DFT results

HgIr2O6 in C2/m; HSE06; calculated Eg (direct): 0.97 eV
CsMgNpTe3 in Cmcm; HSE06; calculated Eg (direct): 1.88 eV
NaAg2SbS4 in I-42m; HSE06; calculated Eg (direct): 1.84 eV; bandgap calculated with spin–orbit coupling (SOC): 1.83 eV; calculated spin-orbit-corrected direct band-gap energy: 1.83 eV
Cd(NH3)2Br2 in C2/m; HSE06; calculated Eg (direct): 4.60 eV; bandgap calculated with spin–orbit coupling (SOC): 4.53 eV
Ni(SeO3)2 in P21/c; HSE06; calculated Eg (direct): 2.54 eV; bandgap calculated with spin–orbit coupling (SOC): 2.33 eV
Y3Sc2Ga3O12 garnet; HSE06; calculated Eg (direct): 5.51 eV; bandgap calculated with spin–orbit coupling (SOC): 5.50 eV
KCaAl2F9 in C2221; HSE06; calculated Eg (direct): 9.75 eV; bandgap calculated with spin–orbit coupling (SOC): 9.75 eV
Cu2FeGaO4 in P-3m1; r²SCAN+U; calculated Eg (direct): 1.06 eV; vs lab value: CuGa0.5Fe0.5O2 (alloy, delafossite, R-3m): optical gap = 3.4 eV (film, direct)